Formula	Space group	Case	Functional	Remark	Result
BeSnSb2	I-42d	electrons	r2SCAN with spin–orbit coupling	The undoped crystal's own electrons and holes change the coefficient by 10 μV/K or more up to 10¹⁹ per cm³ at 300 K, up to 10¹⁹ at 600 K and up to 10²⁰ at 900 K, and the second set's often at heavier doping and lower temperature too. Those values, of which some even have their sign reversed, hang on the gap, and on giving electrons and holes the same relaxation time. r2SCAN usually makes a gap too narrow. HSE06 gives these bands a gap of 0.37 eV	highest power factor over relaxation time (with a coefficient of at least 100 microvolt per K, 300 K) 5.1 ×10¹⁰ W/(m K² s); highest power factor over relaxation time (with a coefficient of at least 100 microvolt per K, 600 K) 16 ×10¹⁰ W/(m K² s); highest power factor over relaxation time (with a coefficient of at least 100 microvolt per K, 900 K) 51 ×10¹⁰ W/(m K² s)
Bi2Te3	C2/m, No. 12	conduction electrons	r2SCAN with spin–orbit coupling	The undoped crystal's own electrons and holes change the coefficient by 10 μV/K or more up to 10¹⁹ per cm³ at 300 K, up to 10¹⁹ at 600 K and up to 10²⁰ at 900 K, and the second set's often at heavier doping and lower temperature too. Those values hang on the gap, and on giving electrons and holes the same relaxation time. r2SCAN usually makes a gap too narrow. HSE06 gives these bands a gap of 0.13 eV	highest power factor over relaxation time (300 K) 6.1 ×10¹⁰ W/(m K² s); highest power factor over relaxation time (600 K) 12 ×10¹⁰ W/(m K² s); highest power factor over relaxation time (900 K) 16 ×10¹⁰ W/(m K² s)
Sc2(SeO3)3·3H2O	R3c, No. 161	-	DFT (r2SCAN)	signs depend on the cell's orientation	Pockels coefficient (r33) 4.75 pm/V; Pockels coefficient (r13) -1.15 pm/V; Pockels coefficient (r51) -0.28 pm/V; Pockels coefficient (r22) 0.08 pm/V
Ba2La2NiTe2O12	R-3, No. 148	-	r2SCAN+U	-	rms displacement along one axis at 298 K (Ba) 0.088 Å; rms displacement along one axis at 298 K (La) 0.072 Å; rms displacement along one axis at 298 K (Ni) 0.069 Å; rms displacement along one axis at 298 K (Te) 0.058 Å; rms displacement along one axis at 298 K (O) 0.090 Å
κ-Ga2O3	Pna21, No. 33	-	DFT (r2SCAN)	-	largest Pockels coefficient 0.82 pm/V; largest n3r 6.29 pm/V; largest n3r over the permittivity along the field 0.35 pm/V
In2Te3	Imm2, No. 44	conduction electrons	HSE06 with spin–orbit coupling	-	highest power factor over relaxation time (with a coefficient of at least 100 microvolt per K, 300 K) 1.3 ×10¹⁰ W/(m K² s); highest power factor over relaxation time (with a coefficient of at least 100 microvolt per K, 600 K) 43 ×10¹⁰ W/(m K² s)
LaPd4In2	I4/mmm, No. 139	-	DFT (r2SCAN)	-	electron phonon coupling lambda 0.38; three lowest branches share of lambda 25 %; superconducting temperature 0.13 K; superconducting temperature anisotropic 0.17 K; superconducting temperature by McMillan's formula 0.15 K; superconducting temperature by Allen and Dynes formula 0.15 K
La3In5S12	Ia-3d	-	r2SCAN+rVV10	-	rms displacement along one axis at 0 K (La) 0.039 Å; rms displacement along one axis at 0 K (In) 0.041 Å; rms displacement along one axis at 0 K (S) 0.053 Å